Within DFT-LDA, a Ga dopant on a Si site (Ga_Si) in Ag2ZnSiTe4 (I-4) (1 of 5 replaced) is found to have a calculated largest energy gap near the Fermi level of 0.535 eV and a calculated electronic gap between occupied and empty levels of 0.000 eV.
An I dopant on a Br site (I_Br) in a sheet of NbS2Br2 (1 of 12 replaced) was studied in HSE, where its calculated largest energy gap near the Fermi level equals 2.625 eV and its calculated electronic gap between occupied and empty levels equals 2.625 eV.
An Ir dopant on a Sn site (Ir_Sn) (site 1 of 2) in SnS2 (R-3m) (1 of 12 replaced) was studied in HSE06+D3(BJ), where its calculated largest energy gap near the Fermi level equals 1.422 eV, its calculated electronic gap between occupied and empty levels equals 0.376 eV, its total spin moment per cell equals 1 μB and its maximum spin magnetic moment on a single atom equals 0.468 μB. In the lab, undoped SnS2 (hexagonal, P-3m1) shows a band gap of 2.3 eV.
Within HSE, Ni substituting for Cd in CdP2 (Pna21) (1 in 8) is found to have a calculated largest energy gap near the Fermi level of 0.889 eV and a calculated electronic gap between occupied and empty levels of 0.733 eV. In the lab, undoped CdP2 (phase not stated) shows a band gap of 1.93 eV (approximate).
ordered YSc0.5In0.5N2 (Pmm2) was studied in DFT-LDA, where its calculated largest energy gap near the Fermi level equals 0.677 eV and its calculated electronic gap between occupied and empty levels equals 0.677 eV.
A neutral Te-on-Se antisite defect (Te_Se) (site 3 of 5) in ordered Cd0.875Zn0.125Se0.625Te0.375 (P3m1) (48-atom host supercell) was studied in HISS, where its calculated largest energy gap near the Fermi level equals 1.295 eV and its calculated electronic gap between occupied and empty levels equals 1.295 eV.
A neutral P-on-Ga antisite defect (P_Ga) (site 1 of 2) in ordered In0.25Ga0.5Al0.25P (Amm2) (32-atom host supercell) was studied in HSE, where its calculated largest energy gap near the Fermi level equals 0.541 eV, its calculated electronic gap between occupied and empty levels equals 0.000 eV, its total spin moment per cell equals 0.000 μB and its maximum spin magnetic moment on a single atom equals 0.000 μB.
Within HSE, a Se dopant on a Si site (Se_Si) (site 1 of 2) in SiO2 (Ibam) (1 of 12 replaced) is found to have a calculated largest energy gap near the Fermi level of 5.010 eV and a calculated electronic gap between occupied and empty levels of 5.010 eV. Experiment gives undoped SiO2 (amorphous, fused silica) a band gap of 9.0 eV (298 K).
Within r²SCANh, Ba2ZrGeO6 (Fm-3m) is found to have a calculated largest energy gap near the Fermi level of 5.495 eV and a calculated electronic gap between occupied and empty levels of 5.495 eV.
Ru substituting for Si in thortveitite (Sc2Si2O7) (C2/m) (1 in 8) was studied in DD-r²SCANH, where its calculated largest energy gap near the Fermi level equals 4.546 eV and its calculated electronic gap between occupied and empty levels equals 4.546 eV.
Within r²SCAN-L, AuAgS4 (P2/c) is found to have a calculated largest energy gap near the Fermi level of 0.408 eV and a calculated electronic gap between occupied and empty levels of 0.408 eV.
A Se dopant on a S site (Se_S) (site 3 of 4) in Rb2AgAsS4 (P-1) (1 of 16 replaced) was studied in B3LYP, where its calculated largest energy gap near the Fermi level equals 2.938 eV and its calculated electronic gap between occupied and empty levels equals 2.938 eV.
An Al dopant on an Ag site (Al_Ag) in Ag2O3 (Fdd2) (1 of 12 replaced) was studied in r²SCAN, where its calculated largest energy gap near the Fermi level equals 0.529 eV and its calculated electronic gap between occupied and empty levels equals 0.529 eV.
LaAgCdP2 (P3m1) was studied in WC, where its calculated largest energy gap near the Fermi level equals 0.630 eV and its calculated electronic gap between occupied and empty levels equals 0.630 eV.
A Sb dopant on a Cd site (Sb_Cd) (next to 4 Te) in ordered CdS0.25Te0.75 (Pmm2) (1 of 16 replaced) was studied in HSE (remark: doubtful: the run may have ended in a false, metastable or unconverged electronic or spin state), where its calculated largest energy gap near the Fermi level equals 0.913 eV and its maximum spin magnetic moment on a single atom equals 0.038 μB.
Within DFT-LDA, 2H-MoS2 is found to have a calculated largest energy gap near the Fermi level of 0.829 eV and a calculated electronic gap between occupied and empty levels of 0.829 eV.